At the r2SCAN+U level, Co₄SrO₈ in C2/m shows a largest spin moment within a sphere of 1.03 μB, a mean spin splitting in the top 1 eV of filled states of 0.024 eV, a mean spin splitting in the bottom 1 eV of empty states of 0.030 eV and a best other order less best altermagnet of 0.0 meV per magnetic atom.